- CaGdTiNbO7 in Imma, No. 74: r2SCAN mean atomic volume 12.4 Å3/atom
- Ac3Os in Fddd, No. 70: r2SCAN net magnetization 0.07 μB/atom
- Lu5Co3 in P4/ncc, No. 130: PBEsol charge-current spin polarization Pj (majority spin positive) 0.00 %
- Zn2SnP2Te in I-4m2, temperature: 300: r2SCAN+rVV10 max. principal κL (300 K, BTE, r2SCAN) 22.38 W/m-K, isotropic average of the lattice thermal conductivity tensor at 300 K without isotopic disorder (phonon Boltzmann equation, r2SCAN meta-GGA) 20.38 W/m-K, r2SCAN BTE 4ph share of heat-carrying phonon scattering at T = 300 K 17.0 %, Λ50 at 300 K (phonon BTE, r2SCAN) 198.5 nm, κph,a (300 K, r2SCAN BTE) 22.38 W/m-K, κL along b at 300 K (r2SCAN, phonon BTE) 22.38 W/m-K